Compound; Symmetry; System; Functional; Remark; Result; measured
Zn4Se2STe; Pmm2; -; PET-MAD-S 1.6 (machine-learned potential); -; "shear modulus (Hill average) 29.41 GPa; Young's modulus (Hill average) 75.67 GPa; highest zone-centre vibration of the computed cell 297.1 cm⁻¹; Poisson's ratio (Hill average) 0.286; longitudinal speed of sound in a polycrystal 4.358 km/s; transverse speed of sound in a polycrystal 2.384 km/s"; -
MgHfTa₂O₈; P2, #3; neutral interstitial H atom, 24-atom cell, chemical potentials of the pure elements; GGA-PBEsol; doubtful: it includes the strain energy of another functional's geometry; formation energy 1.45 eV; -
Tl; P63/mmc; (11-20) surface, 10.3 Å film; GGA-PBEsol; -; work function 3.77 eV; Tl (P63/mmc): work function = 3.8 eV (photoelectric)
InAs; P3m1, #156; As-site Te, 1 out of 18; PBE+D3; doubtful: it includes the strain energy of another functional's geometry; substitution energy 0.15 eV; -